Calculated properties

A fluorine-for-oxygen substitution in indium gallium zinc oxide (InGaZnO4) [P2/m] (Ga/Zn row ordering, q = +1, point group Cs) was studied in PBEsol at r2SCAN's lattice, where its F–Zn bond length at the defect equals 2.145 Å.